Q: What does binary-encounter-Bethe (BEB) theory on Hartree-Fock orbitals with an ωB97M-V threshold give for gaseous H2O (name: water) (remark: not checked against measurements)?
A: The total electron-impact ionization cross section at 15 eV is 0.119 Å², the total electron-impact ionization cross section at 20 eV is 0.503 Å², the total electron-impact ionization cross section at 30 eV is 1.27 Å², the total electron-impact ionization cross section at 50 eV is 2.01 Å², the total electron-impact ionization cross section at 70 eV is 2.28 Å² and the total electron-impact ionization cross section at 100 eV is 2.36 Å².

Task: estimate the HISS result for Nb on Ge's site in diamond-cubic Ge (space group Fd-3m) (net spin 1 μB at charge 0 and 2 μB at charge -1) (remark: such barriers missed their lab check, and real ones can be far lower).
Answer: Marcus capture barrier (hole capture at charge -1) 0.41 eV

Task: estimate the ωB97M-V//r²SCAN+rVV10 result for the reaction Ga(OCH3)* + F* + Si(CH3)3(OCH3)(g) → Ga(OCH3)2* + SiF(CH3)3(g) at a top Ga atom (originally bonded to 5 F) on GaF3(01-12) at its fivefold site (2.01 nm² cell) (remark: not checked against measurements; a state may be metastable).
Answer: reaction energy of the ligand's uptake -0.33 eV

Task: estimate the HSE06 ΔSCF on r²SCAN+rVV10 geometries result for a Cl atom (in C3H7Cl2Si; bonded to Si; one of 2 alike) of the adsorbed product of the step O-H* + Si(nPr)Cl3 → O-Si(nPr)Cl2* + HCl on a-SiO2 functionalized with OH at 4.1 groups/nm² (adsorption density 0.69 nm⁻²) (remark: its lab check passed, but had no case like this; one small patch, and a learned potential made the glass; the surface is metastable, as it has a lower form; the product may have lower forms).
Answer: core-level Cl 2p3/2 binding energy (from the vacuum level of the adsorbate-free surface, calibrated to one measured line) 205.78 eV

Task: estimate the PBE0-D3(BJ) result for the gas-phase reaction CoCl2(PH3) → CoCl2 + PH3.
Answer: Co-P distance to the leaving ligand in the reactant 2.394 Å, total Wiberg-Mayer bond order to the leaving ligand 0.39, relaxed force constant of the bond that breaks 75 N/m, Bader charge on the leaving ligand in the reactant 0.19 e and electronic dissociation energy to unrelaxed fragments 100 kJ/mol

Q: What does DFT (r2SCAN) give for the Zr-H pair (Zr(Hf)–H(i)) in monoclinic hafnium oxide (space group P2_1/c, no. 14) (charge -1, C1 symmetry, local vibrational mode: the 3rd highest of 3)?
A: The harmonic wavenumber is 992 cm-1.

Q: What does rev-vdW-DF2 give for SiO* on Si-terminated NiSi2(111)?
A: The shortest bond from adsorbate O to surface Si is 1.68 Å, the shortest bond from adsorbate Si to surface Ni is 2.49 Å, the shortest bond from adsorbate Si to surface Si is 2.50 Å and the O-Si bond length within the adsorbate is 1.73 Å.

Task: estimate the r²SCAN+rVV10 result for single Al atom on freestanding monolayer 1H-MoS2 with a top-and-bottom S pair both substituted by O (transition state for permeation through the layer).
Answer: shortest Al-Mo distance 2.45 Å and deformation energy of the sheet 7.53 eV

Q: What does harmonic transition-state theory on optB88-vdW//rev-vdW-DF2 give for the reaction CH2NH2* → CH2* + NH2* on Ru/Si-terminated CsCl-type RuSi(110) (remark: the same calculation in rev-vdW-DF2 missed its lab check on barriers; the barrier may be too low, as DFT didn't follow the whole path)?
A: The log10 of the forward rate constant in s⁻¹ (200 °C) is 3.0, the log10 of the forward rate constant in s⁻¹ (300 °C) is 4.9, the log10 of the forward rate constant in s⁻¹ (400 °C) is 6.3 and the log10 of the backward rate constant in s⁻¹ (300 °C, per site at unit coverages) is 6.6.

Q: What does DFT (r2SCAN) give for Sn on the Al site (Sn(Al)) in CuAu-ordered GaAlAs2 (chemically ordered alloy)?
A: The Bader charge of the Sn atom (defect charge +1) is 0.87 e.

Q: What does PBE0-D3(BJ)//ωB97X-D3(BJ) give for the MoO(NH2) + Cl⁻ channel of DEA to gaseous MoOCl(NH2) (remark: not checked against measurements; a ground state's spin is unsure)?
A: The thermochemical threshold energy at 0 K is 0.88 eV.

Q: What does harmonic transition-state theory on RPBE//rev-vdW-DF2 give for the fragmentation of adsorbed SiF3CH3 into CH3 and SiF3 adspecies on Si-terminated Mo3Si(110) (remark: DFT didn't follow the whole path)?
A: The log10 of the backward rate constant in s⁻¹ (300 °C, per site at unit coverages) is -2.7 and the log10 of the reaction probability per collision from the gas (300 °C) is -19.0.

Task: estimate the RPBE on rescaled PBEsol geometries result for brittle cleavage on a (0001) plane containing an interstitial hydrogen layer in Co (cobalt) (space group P6_3/mmc, no. 194) (H coverage 4.78 atoms nm⁻² or 1 per 4 primitive 1×1 cells, no net cell charge, cleavage through a 1.98 Å interlayer gap).
Answer: change in the relaxed work of separation per H atom (its segregation energy from the crystal to the new surface, negative if it embrittles) -0.64 eV and relative change in the relaxed work of separation (from the pure crystal's) -12.3 %

Q: What does HSE06 (relaxed in HSE06) give for nitrogen incorporated in place of oxygen in an amorphous In-Ga-O network (In-to-Ga ratio of 3 to 1) (on a threefold-coordinated O site with In neighbors at 2.06, 2.07 and 2.10 Å in the pristine host) (remark: a learned potential made the glass; not checked against measurements, and a related check on crystals missed; one site in one model)?
A: The effective correlation energy U is 0.70 eV.

Q: What does PBE0-D3(BJ) give for the gas-phase reaction Rh(thd)(cod) + H2 → RhH(cod) + Hthd (cod: 1,5-cyclooctadiene, thd: 2,2,6,6-tetramethyl-3,5-heptanedionato)?
A: The magnitude of the transition state's imaginary frequency is 508 cm-1, the H-H distance in the transition state (breaking bond) is 0.929 Å, the Rh-O distance in the transition state (breaking bond) is 2.976 Å, the O-H distance in the transition state (forming bond) is 1.398 Å and the Rh-H distance in the transition state (forming bond) is 1.708 Å.

Task: estimate the HSE06 ΔSCF on HSE06+D3(BJ) geometries result for an Al atom (bonded to 6 O at 1.84 to 2.07 Å; 5.1 Å into the amorphous Al2O3 from the interface) in a stack of a-Al2O3/1L-WSe2 heterostructure (remark: atoms' shifts narrowly missed their lab check; one small model of the interface; the frozen core made Al's shifts 12% off in test molecules).
Answer: core-level Al 2p binding-energy shift (relative to the mean line inside the amorphous Al2O3) 0.16 eV